crystal & case & functional & remark & result \\
\hline
gaseous PCl2(NiPr2) & name: dichloro(diisopropylamino)phosphine & ωB97X-D3(BJ) & - & zero point energy (ZPE) 5.476 eV \\
gaseous Si(OMe)3(Me-amd) & name: (N,N'-dimethylacetamidinato)trimethoxysilane & ωB97X-D3(BJ) & - & zero point energy (ZPE) 7.169 eV \\
gaseous Zr(tBu)(OMe)3⁺ & doublet, cation of: (tert-butyl)trimethoxozirconium & ωB97X-D3(BJ) & - & zero point energy (ZPE) 6.654 eV \\
gaseous MoCl5(thf)⁺ & singlet, cation of: pentachloro(tetrahydrofuran)molybdenum & ωB97X-D3(BJ) & - & zero point energy (ZPE) 3.488 eV \\
gaseous GaMe3(thf)⁺ & doublet, cation of: trimethyl(tetrahydrofuran)gallium & ωB97X-D3(BJ) & - & zero point energy (ZPE) 6.153 eV \\
gaseous VEt4⁺ & triplet, rearranged, cation of: tetraethylvanadium & ωB97X-D3(BJ) & - & zero point energy (ZPE) 7.192 eV \\
gaseous LaCl3(CO)⁻ & doublet, anion of: carbonyltrichlorolanthanum & ωB97X-D3(BJ) & - & zero point energy (ZPE) 0.235 eV; highest harmonic frequency ω$_{max}$ 1924 cm⁻¹ \\
gaseous NiMe2(tmeda)⁺ & doublet, cation of: dimethyl(tetramethylethylenediamine)nickel & ωB97X-D3(BJ) & - & zero point energy (ZPE) 8.241 eV \\
gaseous MgCp(NHtBu)⁻ & doublet, anion of: (tert-butylamido)(cyclopentadienyl)magnesium & ωB97X-D3(BJ) & the ion is at best metastable & zero point energy (ZPE) 5.998 eV \\